DFT results

At the transition-state theory on rev-vdW-DF2//r2SCAN+rVV10 level, the reaction [C4H3N]H* + HfCp(NMe2)3 → [C4H3N]Hf(C5H5)(NMe2)2* + HNMe2 (HfCp(NMe2)3 = (cyclopentadienyl)tris(dimethylamido)hafnium) at a full inhibitor layer of pyrrole (bound by pyrrole → C4H4N* + ½ H2; 4.7 per nm²), less one molecule per cell, on clean (110) facet of W (1.48 nm² cell, gas at 10 Pa) (remark: not checked against measurements; from a constrained structure, not a true saddle; with estimated vibrations) shows an E_a(from adsorbed state, 250 °C) in the Arrhenius rate law of 0.64 eV, a decadic logarithm of the rate coefficient in s⁻¹ for reaction out of the adsorbed state at 250 °C of 2.0, a log10(k_rev/s⁻¹) at 250 °C of 10.5 and a log10 of the fraction of impinging molecules that react at 250 °C of -8.8.